DFT results

Calculations on Cd_{i} diffusion in zirconium boride (ZrB2) (P6/mmm) with r²SCAN yield a magnetic moment of Cd in the lowest-energy state of 0 μB, a defect relaxation volume in the ground state of 30.3 Å3, a shortest Cd-B distance in the lowest-energy state of 2.10 Å and a shortest Cd-Zr distance in the lowest-energy state of 2.68 Å.